Relaxed structures from a DFT study of these cases:
- an O vacancy with 2 N in place of 2 O beside it near the interface of amorphous Al2O3 on amorphous InGaZnO4
- an O vacancy near the interface of amorphous Al2O3 on amorphous InGaZnO4

They can include metastable forms and reference structures, such as a clean host or a free molecule. Learned potentials proposed many of the starting structures, and made any amorphous part.

A periodic cell (Al52Ga20In20N2O155Zn20, charge +3, net moment 1 μB), relaxed in r2SCAN:
269
Lattice="11 0 0 0 11 0 0 0 25.6374" pbc="T T T"
In 2.493 3.7 0.144
Ga 8.383 3.782 0.148
O 7.484 9.386 0.179
O 0.459 9.871 0.231
Zn 3.521 0.435 0.618
O 5.634 7.01 0.59
Zn 6.956 0.236 0.83
In 9.403 9.142 0.897
Ga 5.616 5.084 1.002
O 9.103 5.373 1.004
In 3.611 7.479 1.114
O 5.618 3.078 1.16
O 3.703 5.226 1.214
In 0.028 6.214 1.316
O 0.286 1.074 1.509
Zn 10.956 3.041 1.473
O 2.94 2.083 1.552
O 9.046 2.759 1.557
O 3.338 9.81 1.662
Zn 1.447 9.538 1.923
O 1.6 7.508 1.994
O 8.688 10.7 2.115
O 0.992 4.543 2.499
O 9.612 7.688 2.479
O 5.787 0.481 2.603
O 6.447 5.327 2.638
Zn 8.305 6.012 2.71
Ga 5.292 2.348 2.789
Ga 10.238 0.536 2.86
Zn 3.034 4.718 2.93
O 4.265 7.671 3.077
Ga 2.396 1.854 3.297
Zn 8.43 2.933 3.335
O 0.253 9.994 3.448
In 4.377 9.779 3.528
O 3.791 3.067 3.793
In 7.427 10.867 3.935
O 0.743 2.253 3.981
O 6.647 2.767 3.986
O 9.513 4.453 4.012
Zn 2.31 7.303 3.99
In 5.504 6.408 4.145
Ga 10.206 8.476 4.076
O 9.182 1.185 4.2
Ga 0.31 4.061 4.188
O 3.02 0.387 4.257
O 6.169 9.316 4.524
O 3.438 5.637 4.601
O 7.706 6.568 4.643
O 0.443 7.34 4.768
O 2.982 8.871 5.039
Zn 1.566 10.213 4.988
O 8.961 9.437 5.109
Ga 6.466 2.564 5.812
O 1.02 4.621 5.811
In 8.676 4.983 5.827
O 7.164 0.79 5.9
In 3.221 3.959 5.938
In 7.374 8.184 5.925
In 9.497 0.43 6.218
Zn 3.508 0.863 6.203
O 5.463 6.961 6.233
O 4.752 2.35 6.392
Zn 0.801 6.511 6.481
O 0.45 10.563 6.493
O 2.258 2.247 6.714
Zn 0.517 2.609 6.733
O 9.716 2.577 6.682
N 7.165 3.981 6.847
In 3.951 8.319 6.823
O 4.426 10.432 7.14
Zn 5.81 5.337 7.401
N 9.169 6.231 7.478
O 1.88 7.853 7.517
In 6.53 10.939 7.745
O 4.091 4.487 7.78
O 7.11 8.914 7.805
O 10.387 6.6 7.853
Ga 0.872 9.434 7.896
O 8.607 0.461 8.12
In 8.248 2.633 8.314
Ga 4.53 2.757 8.433
O 6.234 1.939 8.653
O 4.301 8.418 8.927
O 10.339 9.272 8.869
O 3.607 1.278 9.142
Ga 3.982 10.369 9.053
Zn 8.236 5.744 9.163
O 2.099 10.042 9.175
O 6.226 6.082 9.253
O 0.009 1.552 9.439
Zn 2.443 7.738 9.519
O 9.09 4.049 9.567
In 6.415 8.28 9.698
Zn 1.786 0.916 9.752
O 5.77 10.434 9.786
In 9.632 0.025 9.955
In 0.026 3.569 10.027
O 1.871 4.294 10.207
O 4.644 3.542 10.302
Ga 10.191 8.029 10.254
O 8.46 7.262 10.381
Zn 6.19 1.302 10.525
Ga 4.99 5.34 10.452
O 0.803 7.195 10.545
O 8.165 1.423 10.565
O 3.534 6.549 10.683
Ga 3.038 3.155 11.227
O 9.894 9.503 11.421
O 2.101 1.616 11.565
In 1.778 5.827 11.852
O 3.482 9.373 11.859
Ga 4.402 7.618 12.009
O 6.029 8.586 11.953
In 8.897 2.583 12.054
O 10.736 3.573 12.084
O 5.652 6.011 12.089
Zn 7.785 6.327 12.1
O 5.293 1.295 12.214
Zn 5.068 10.397 12.393
O 8.115 4.503 12.492
O 3.05 4.319 12.625
O 10.169 1.023 12.917
Ga 1.011 1.318 13.027
Ga 9.88 9.037 13.189
O 8.41 7.793 13.313
Ga 2.308 9.132 13.275
O 3.247 7.237 13.394
Zn 4.558 4.993 13.505
O 0.608 8.269 13.467
O 0.577 5.597 13.591
Ga 5.941 2.029 13.732
Al 10.966 3.985 13.8
Ga 6.793 8.489 13.817
O 7.818 2.155 13.884
O 1.633 10.805 13.853
O 5.932 3.814 14.111
O 6.298 10.238 14.07
Al 7.767 4.095 14.173
O 1.024 2.665 14.281
Al 0.649 6.955 14.68
O 9.51 3.881 14.846
O 9.558 9.899 14.751
In 9.38 0.987 14.923
O 3.172 9.207 15.012
O 7.488 5.613 15.096
O 5.776 7.646 15.215
Al 3.686 7.504 15.306
O 5.326 1.445 15.394
O 4.2 5.723 15.377
Al 2.033 10.444 15.601
O 2.029 6.744 15.695
O 10.276 7.203 15.714
Al 6.205 10.936 15.69
O 3.11 3.419 15.829
Al 5.872 5.733 15.923
Al 1.438 2.55 16.064
Al 2.524 5.059 16.124
Al 8.695 6.488 16.092
Al 9.915 8.941 16.246
O 7.836 0.285 16.264
O 2.277 1.014 16.262
O 0.602 9.632 16.339
Al 4.636 2.787 16.414
O 0.738 4.276 16.399
O 8.231 8.223 16.391
O 10.594 1.893 16.453
Al 9.902 3.606 16.689
O 5.784 4.117 16.826
O 5.574 9.757 16.817
Al 6.571 8.243 16.955
O 8.111 2.778 17.211
O 8.941 5.13 17.227
O 3.984 7.688 17.28
O 6.653 6.429 17.425
Al 7.335 4.274 17.652
O 2.811 10.184 17.673
Al 7.919 1.144 17.796
O 4.33 1.932 17.908
O 2.634 5.235 17.885
Al 4.252 9.311 17.875
Al 1.09 9.574 18.041
Al 2.679 1.054 18.11
O 1.576 2.531 18.088
Al 2.802 6.892 18.352
O 10.181 9.052 18.39
Al 1.171 4.306 18.489
O 10.303 3.47 18.552
O 1.412 7.939 18.568
O 6.517 0.522 18.683
O 9.357 0.777 18.739
Al 10.925 1.774 18.663
O 6.819 8.527 18.738
O 0.898 0.167 18.813
O 0.125 5.711 18.894
Al 7.244 6.805 19.163
Al 10.73 7.399 19.241
Al 9.483 5.008 19.288
Al 5.129 1.488 19.439
O 7.505 4.698 19.36
O 8.976 6.814 19.384
Al 9.502 10.239 19.581
O 4.615 9.322 19.661
Al 6.435 9.96 19.812
O 3.407 0.851 19.867
O 3.516 6.764 19.962
O 1.891 4.242 20.272
O 5.996 2.779 20.417
O 6.006 6.388 20.374
O 0.464 1.873 20.461
O 8.053 10.133 20.536
Al 1.009 0.16 20.676
Al 6.172 4.613 20.744
Al 4.889 7.744 20.79
O 2.128 9.733 20.806
O 5.627 0.314 20.918
Al 3.803 10.442 20.942
Al 2.994 5.431 20.992
O 0.166 7.425 20.965
O 10.5 10.266 20.994
O 9.741 4.684 21.068
Al 1.351 3 21.416
O 6.238 8.746 21.516
O 4.425 4.529 21.573
Al 6.566 1.643 21.723
Al 1.741 8.122 21.67
Al 0.169 5.736 21.803
O 1.937 6.279 22.12
O 3.646 8.226 22.052
Al 7.676 9.491 22.134
O 8.25 2.116 22.239
Al 8.778 3.876 22.33
O 7.182 4.717 22.289
O 2.763 2.378 22.374
O 1.006 0.413 22.504
O 0.628 4.017 22.623
Al 4.211 3.276 22.802
Al 10.649 10.175 22.769
O 3.909 10.87 22.765
O 9.146 8.959 22.985
O 5.645 2.264 23.105
O 7.112 10.94 23.149
Al 2.501 0.823 23.219
O 0.841 8.854 23.153
O 10.249 5.988 23.318
O 5.055 6.359 23.606
Al 6.604 5.644 23.696
Al 4.078 7.774 23.675
Al 8.407 1.183 23.794
Al 9.38 7.38 23.826
Al 5.372 10.69 23.774
O 9.267 3.723 24.095
O 9.971 0.376 24.155
Al 10.984 4.323 24.211
O 7.656 7.033 24.197
O 5.276 8.994 24.297
O 4.109 3.407 24.566
Al 1.036 8.488 24.827
O 2.151 0.655 24.893
O 2.725 7.916 24.878
Al 5.719 2.508 25.027
O 6.687 4.477 25.095
O 7.509 1.857 25.17
O 0.526 2.739 25.194
Al 6.527 8.075 25.174
O 5.218 0.682 25.261
O 10.415 7.697 25.285
Al 0.428 0.823 25.355
O 1.023 5.207 25.379

A periodic cell (Al52Ga20In20N2O155Zn20, charge +4), relaxed in r2SCAN:
269
Lattice="11 0 0 0 11 0 0 0 25.6374" pbc="T T T"
Ga 8.384 3.796 0.129
In 2.511 3.685 0.161
O 7.472 9.379 0.191
O 0.469 9.883 0.218
Zn 3.549 0.382 0.593
O 5.628 6.995 0.604
Zn 6.953 0.241 0.787
In 9.405 9.18 0.882
Ga 5.619 5.079 1.017
O 9.092 5.389 1.014
In 3.596 7.459 1.115
O 5.648 3.099 1.154
O 3.696 5.205 1.27
In 0.018 6.207 1.339
O 0.32 1.093 1.49
O 9.042 2.772 1.539
Zn 10.945 3.065 1.456
O 3.099 2.04 1.609
O 3.308 9.775 1.641
Zn 1.415 9.549 1.924
O 1.58 7.504 2.015
O 8.703 10.751 2.084
O 5.71 0.469 2.539
O 9.583 7.72 2.479
O 0.944 4.495 2.56
Ga 5.122 2.321 2.715
O 6.467 5.337 2.666
Zn 8.286 6.088 2.686
Ga 10.248 0.629 2.865
Zn 2.937 4.735 2.978
O 4.255 7.667 3.082
Ga 2.351 1.817 3.294
Zn 8.29 2.988 3.252
In 4.347 9.778 3.494
O 0.232 10.042 3.454
In 7.368 10.961 3.849
O 0.662 2.129 3.926
O 6.526 2.708 3.934
O 3.676 3.078 3.85
O 9.485 4.389 4.019
Zn 2.294 7.326 3.97
In 5.444 6.353 4.149
Ga 10.174 8.528 4.056
O 9.097 1.241 4.159
O 3.014 0.367 4.252
Ga 0.257 3.918 4.263
O 6.154 9.383 4.467
O 3.405 5.658 4.642
O 7.752 6.589 4.685
O 0.422 7.437 4.788
O 2.958 8.878 5.048
Zn 1.536 10.226 4.998
O 8.937 9.473 5.103
Ga 6.412 2.561 5.771
O 1.027 4.654 5.768
In 8.635 4.955 5.781
In 7.289 8.262 5.839
O 7.13 0.795 5.89
In 3.113 3.917 5.964
In 9.415 0.416 6.133
Zn 3.519 0.836 6.183
O 5.459 6.964 6.212
O 4.728 2.339 6.418
Zn 0.936 6.492 6.368
O 0.452 10.644 6.546
O 2.221 2.161 6.7
O 9.784 2.478 6.726
N 7.148 3.972 6.82
In 3.934 8.305 6.809
O 4.439 10.409 7.133
Zn 0.514 2.02 7.258
Zn 5.775 5.324 7.382
O 1.853 7.827 7.511
N 9.281 6.088 7.595
In 6.531 10.915 7.729
O 4.068 4.47 7.772
O 10.386 6.546 7.831
O 7.131 8.871 7.78
Ga 0.873 9.428 7.885
O 8.602 0.399 8.092
In 8.254 2.598 8.256
Ga 4.531 2.736 8.426
O 6.25 1.931 8.648
O 4.309 8.401 8.91
O 10.344 9.207 8.857
Ga 4.009 10.347 9.041
O 3.633 1.244 9.168
O 6.237 6.058 9.245
O 2.11 9.998 9.176
O 0.11 1.528 9.293
Zn 8.189 5.684 9.323
O 9.185 4.066 9.405
Zn 2.447 7.734 9.521
In 6.425 8.275 9.691
O 5.808 10.416 9.766
In 9.642 0.005 9.888
Zn 1.85 0.819 9.863
In 0.054 3.535 10.055
O 1.879 4.299 10.219
O 4.647 3.535 10.294
Ga 10.205 8.042 10.32
O 8.472 7.268 10.399
Zn 6.233 1.293 10.509
O 8.241 1.469 10.501
Ga 4.99 5.332 10.459
O 0.799 7.168 10.531
O 3.546 6.553 10.677
Ga 3.048 3.165 11.232
O 9.917 9.546 11.42
O 2.071 1.642 11.582
In 1.803 5.845 11.874
O 3.486 9.387 11.852
Ga 4.412 7.628 12.007
O 6.036 8.591 11.95
In 8.896 2.534 12.101
O 10.722 3.544 12.085
O 5.66 6.015 12.085
O 5.335 1.291 12.191
Zn 7.772 6.337 12.164
Zn 5.075 10.4 12.405
O 8.118 4.49 12.464
O 3.064 4.322 12.629
O 10.172 0.997 12.946
Ga 1.01 1.312 13.068
Ga 9.893 9.081 13.203
O 8.419 7.832 13.303
Ga 2.317 9.134 13.279
O 3.237 7.238 13.373
Zn 4.563 5.002 13.519
O 0.607 8.278 13.452
O 0.557 5.607 13.572
Ga 5.937 2.03 13.731
Al 10.966 3.991 13.804
Ga 6.802 8.511 13.834
O 7.815 2.146 13.898
O 1.653 10.805 13.865
O 5.942 3.816 14.089
O 6.299 10.256 14.073
Al 7.768 4.102 14.163
O 1.032 2.68 14.283
Al 0.64 6.962 14.672
O 9.505 3.877 14.834
O 9.564 9.911 14.773
In 9.377 0.993 14.963
O 3.189 9.208 15.004
O 7.492 5.635 15.067
O 5.779 7.659 15.211
Al 3.691 7.51 15.317
O 5.318 1.456 15.389
O 4.209 5.735 15.374
Al 2.058 10.444 15.623
O 2.03 6.749 15.672
O 10.275 7.209 15.711
Al 6.199 10.95 15.699
O 3.114 3.434 15.826
Al 5.882 5.748 15.921
Al 1.444 2.564 16.071
Al 2.517 5.069 16.123
Al 8.69 6.5 16.093
O 7.828 0.291 16.276
O 2.283 1.027 16.26
Al 9.925 8.945 16.266
O 0.616 9.631 16.339
Al 4.637 2.802 16.416
O 0.736 4.288 16.381
O 8.234 8.237 16.385
O 10.602 1.905 16.457
Al 9.908 3.618 16.691
O 5.798 4.127 16.811
O 5.573 9.764 16.817
Al 6.58 8.26 16.962
O 8.119 2.779 17.213
O 8.939 5.133 17.212
O 3.982 7.695 17.278
O 6.666 6.444 17.416
Al 7.342 4.274 17.654
O 2.817 10.192 17.656
Al 7.92 1.15 17.809
O 4.335 1.946 17.909
O 2.631 5.247 17.881
Al 4.255 9.317 17.881
Al 1.096 9.584 18.045
Al 2.683 1.067 18.111
O 1.58 2.547 18.085
Al 2.806 6.9 18.358
O 10.185 9.062 18.382
Al 1.178 4.317 18.503
O 10.308 3.482 18.553
O 1.418 7.95 18.571
O 6.516 0.527 18.687
O 9.364 0.785 18.741
Al 10.93 1.786 18.67
O 6.823 8.536 18.741
O 0.91 0.179 18.812
O 0.129 5.721 18.892
Al 7.251 6.814 19.163
Al 10.736 7.407 19.243
Al 9.489 5.018 19.296
Al 5.131 1.498 19.441
O 7.514 4.71 19.358
O 8.982 6.824 19.378
Al 9.507 10.246 19.584
O 4.618 9.33 19.663
Al 6.438 9.97 19.82
O 3.413 0.857 19.863
O 3.525 6.773 19.963
O 1.899 4.254 20.274
O 6.002 2.793 20.41
O 6.014 6.398 20.374
O 0.472 1.885 20.464
O 8.06 10.137 20.537
Al 1.017 0.17 20.68
Al 6.178 4.625 20.744
Al 4.895 7.753 20.794
O 2.133 9.742 20.804
O 5.632 0.327 20.922
Al 3.807 10.451 20.943
Al 3.001 5.442 20.996
O 0.173 7.434 20.965
O 10.509 10.275 20.994
O 9.751 4.699 21.076
Al 1.359 3.013 21.42
O 6.241 8.758 21.521
O 4.433 4.543 21.575
Al 6.571 1.661 21.718
Al 1.747 8.133 21.67
Al 0.179 5.751 21.809
O 1.946 6.292 22.123
O 3.651 8.236 22.053
Al 7.686 9.494 22.136
O 8.257 2.125 22.236
Al 8.786 3.883 22.33
O 7.192 4.727 22.287
O 2.773 2.388 22.372
O 1.015 0.42 22.511
O 0.646 4.035 22.628
Al 4.215 3.292 22.803
Al 10.658 10.179 22.769
O 3.915 10.875 22.763
O 9.155 8.964 22.99
O 5.653 2.287 23.099
Al 2.514 0.835 23.218
O 0.849 8.86 23.154
O 7.122 10.94 23.152
O 10.275 6.005 23.333
O 5.061 6.368 23.613
Al 6.609 5.652 23.692
Al 4.074 7.776 23.677
Al 8.413 1.186 23.785
Al 9.384 7.387 23.837
Al 5.381 10.683 23.762
O 9.287 3.74 24.093
O 9.979 0.385 24.155
Al 0.004 4.349 24.214
O 7.659 7.039 24.202
O 5.268 8.995 24.31
O 4.116 3.422 24.57
Al 1.035 8.483 24.825
O 2.174 0.687 24.899
O 2.719 7.901 24.882
Al 5.732 2.524 25.012
O 6.694 4.489 25.09
O 5.23 0.691 25.24
O 7.516 1.87 25.155
O 0.555 2.754 25.191
Al 6.519 8.066 25.181
Al 0.442 0.831 25.342
O 10.414 7.705 25.302
O 1.033 5.209 25.416

A periodic cell (Al52Ga20In20N2O155Zn20, charge +6), relaxed in HSE06:
269
Lattice="11 0 0 0 11 0 0 0 25.6374" pbc="T T T"
In 2.482 3.695 0.117
Ga 8.376 3.759 0.062
O 7.458 9.348 0.155
O 0.366 9.913 0.266
Zn 3.47 0.458 0.637
O 5.637 7.034 0.628
Zn 6.936 0.182 0.792
O 9.204 5.309 0.883
In 9.335 9.045 0.918
In 3.582 7.453 1.016
Ga 5.65 5.128 1.062
In 0.071 6.222 1.144
O 5.667 3.13 1.221
O 3.73 5.229 1.257
Zn 10.868 3.076 1.355
O 8.987 2.735 1.472
O 0.278 1.143 1.56
O 2.905 2.126 1.593
O 3.297 9.844 1.693
O 1.575 7.496 1.893
Zn 1.403 9.528 1.916
O 8.621 10.65 2.082
O 0.966 4.569 2.416
O 9.555 7.583 2.491
Zn 8.425 5.865 2.592
O 5.775 0.472 2.681
Ga 10.198 0.399 2.79
Ga 5.327 2.336 2.818
O 6.509 5.511 2.761
Zn 2.984 4.655 2.913
O 4.12 7.673 3.014
Ga 2.386 1.854 3.34
Zn 8.423 2.827 3.258
O 0.183 9.917 3.405
In 4.367 9.805 3.508
O 3.839 3.056 3.808
O 9.377 4.446 3.854
Zn 2.291 7.388 3.864
In 7.447 10.805 3.921
O 6.667 2.825 3.995
Ga 0.201 4.171 4.041
O 9.243 1.178 4.14
In 5.305 6.465 4.104
O 0.904 2.482 4.242
Ga 9.99 8.202 4.214
O 2.951 0.367 4.298
O 6.197 9.167 4.41
O 3.306 5.59 4.647
O 0.608 7.631 4.835
Zn 1.496 9.992 4.913
O 3.12 8.853 5.081
O 8.931 9.539 5.08
O 8.797 6.858 5.218
Ga 6.621 2.558 5.8
O 0.276 4.827 5.801
O 7.236 0.762 5.869
In 3.556 3.885 5.888
In 9.036 4.876 5.887
In 7.41 8.203 5.901
O 5.627 6.861 6.136
In 9.567 0.374 6.151
Zn 3.526 0.868 6.181
O 4.911 2.285 6.386
Zn 0.639 2.599 6.397
Zn 0.964 6.544 6.372
O 0.533 10.554 6.492
O 9.833 2.448 6.716
O 2.404 2.412 6.758
N 7.43 3.964 6.846
In 4.073 8.287 6.817
O 4.494 10.422 7.128
Zn 6.085 5.277 7.511
O 1.902 7.777 7.521
In 6.57 10.906 7.697
O 4.331 4.459 7.754
O 7.093 8.869 7.776
Ga 0.936 9.401 7.859
O 8.64 0.365 8.076
In 8.347 2.523 8.264
N 9.89 5.154 8.346
Ga 4.598 2.717 8.444
O 10.988 5.553 8.491
O 6.315 1.921 8.626
O 10.421 9.183 8.849
O 4.424 8.348 8.886
Ga 4.107 10.306 9.025
O 2.218 9.938 9.129
O 3.701 1.219 9.157
O 9.486 4.305 9.31
O 0.085 1.393 9.412
O 6.352 5.942 9.435
Zn 2.477 7.759 9.523
Zn 1.895 0.766 9.736
In 6.568 8.218 9.704
O 5.885 10.397 9.78
In 9.645 10.959 9.857
O 1.964 4.282 10.244
In 0.324 3.192 10.305
O 4.69 3.524 10.325
O 8.53 7.271 10.252
Ga 10.216 8.045 10.32
O 8.331 1.674 10.387
Zn 6.277 1.3 10.486
Ga 4.943 5.335 10.492
Zn 8.021 5.432 10.492
O 0.828 7.229 10.565
O 3.54 6.559 10.686
Ga 3.126 3.141 11.27
O 9.816 9.55 11.396
O 1.956 1.703 11.487
In 1.769 5.822 11.838
O 3.432 9.38 11.839
Ga 4.362 7.645 12.027
O 5.984 8.599 12
O 5.293 1.306 12.132
In 8.963 2.438 12.161
O 10.646 3.593 12.169
O 5.549 6.015 12.185
O 8.018 4.532 12.26
Zn 4.997 10.421 12.323
O 3.002 4.29 12.66
Zn 7.403 6.358 12.826
O 10.163 0.909 12.957
Ga 1.006 1.24 13.041
Ga 9.846 9.153 13.196
Ga 2.282 9.112 13.284
O 3.16 7.259 13.369
O 8.321 7.961 13.365
O 0.535 8.33 13.432
O 0.5 5.641 13.498
Zn 4.458 4.96 13.586
Ga 5.867 1.98 13.712
O 7.755 2.105 13.813
Ga 6.713 8.689 13.865
O 1.675 10.788 13.867
O 5.923 3.788 13.982
Al 0.04 4.018 13.986
Al 7.712 4.027 14.069
O 6.186 10.399 14.088
O 1.038 2.582 14.231
Al 0.574 6.986 14.605
O 9.399 3.793 14.725
O 9.528 9.956 14.785
O 7.44 5.68 14.867
In 9.332 1.006 14.989
O 3.157 9.204 15.015
O 5.758 7.696 15.204
Al 3.604 7.51 15.321
O 5.25 1.519 15.399
O 4.156 5.761 15.376
O 1.947 6.764 15.63
O 10.207 7.232 15.648
Al 2.034 10.43 15.649
Al 6.109 0.015 15.75
O 3.058 3.479 15.833
O 0.606 4.303 15.928
Al 5.84 5.794 15.868
Al 1.421 2.555 16.02
Al 8.609 6.557 16.021
Al 2.356 5.08 16.079
Al 9.898 8.954 16.244
O 7.755 0.352 16.269
O 2.257 1.028 16.261
O 0.575 9.625 16.346
Al 4.577 2.848 16.435
O 8.2 8.287 16.373
O 10.562 1.939 16.452
Al 9.848 3.65 16.61
O 5.793 4.158 16.726
O 5.518 9.771 16.823
O 8.882 5.143 17.034
Al 6.551 8.289 16.95
O 8.108 2.804 17.214
O 6.692 6.447 17.326
O 3.901 7.672 17.267
Al 7.327 4.308 17.596
O 2.753 10.171 17.645
Al 7.861 1.185 17.815
O 2.333 5.275 17.834
O 4.278 1.991 17.924
Al 4.191 9.296 17.866
O 1.525 2.614 17.997
Al 2.625 1.08 18.103
Al 1.03 9.579 18.062
Al 2.731 6.881 18.356
O 10.153 9.098 18.42
O 10.338 3.618 18.463
Al 10.885 1.826 18.573
O 1.32 7.904 18.571
O 6.457 0.549 18.673
O 9.326 0.842 18.716
O 6.771 8.501 18.728
O 0.876 0.228 18.754
Al 1.198 4.257 18.784
Al 7.238 6.781 19.118
O 9 6.759 19.225
O 7.484 4.721 19.304
Al 10.689 7.436 19.326
Al 9.439 4.975 19.395
Al 5.07 1.507 19.451
O 0.207 5.645 19.517
O 4.566 9.326 19.633
Al 9.467 10.309 19.579
Al 6.384 9.958 19.809
O 3.346 0.857 19.853
O 3.564 6.698 19.89
O 2.157 4.083 20.297
O 0.476 1.978 20.361
O 5.938 2.802 20.437
O 6.027 6.391 20.362
O 8.01 10.153 20.5
Al 0.988 0.246 20.626
Al 4.877 7.747 20.74
Al 6.134 4.627 20.774
O 2.058 9.769 20.762
O 5.566 0.323 20.9
Al 3.75 10.433 20.935
Al 3.016 5.448 21.016
O 10.986 7.636 21.041
O 10.454 10.42 20.98
O 9.553 4.661 21.124
Al 1.403 2.959 21.453
O 6.21 8.768 21.465
Al 0.086 5.783 21.631
Al 6.509 1.633 21.726
O 4.442 4.602 21.683
Al 1.637 8.196 21.658
O 1.842 6.356 21.941
O 3.608 8.244 21.982
Al 7.644 9.512 22.108
O 8.185 2.099 22.23
O 7.095 4.697 22.335
O 0.991 0.543 22.439
Al 8.669 3.838 22.363
O 2.777 2.402 22.466
O 0.621 4.08 22.498
Al 10.621 10.273 22.74
Al 4.226 3.293 22.849
O 3.865 10.863 22.761
O 9.123 9.013 22.952
O 5.597 2.203 23.134
O 7.073 10.946 23.129
Al 2.475 0.824 23.232
O 10.273 6.031 23.25
O 0.837 8.993 23.153
Al 4.053 7.89 23.628
Al 6.571 5.681 23.714
O 5.07 6.5 23.678
Al 8.368 1.168 23.772
Al 9.382 7.417 23.75
Al 5.339 10.768 23.773
O 9.283 3.734 24.049
O 9.958 0.423 24.13
Al 10.988 4.405 24.085
O 7.66 7.054 24.16
O 5.246 9.069 24.293
O 4.146 3.444 24.613
O 2.692 7.995 24.835
Al 1.004 8.597 24.816
O 2.106 0.613 24.898
O 7.48 1.872 25.133
Al 5.712 2.52 25.071
O 6.685 4.528 25.129
Al 6.477 8.066 25.113
O 0.541 2.752 25.153
O 10.41 7.728 25.237
O 5.196 0.707 25.312
O 1.088 5.209 25.264
Al 0.395 0.844 25.377
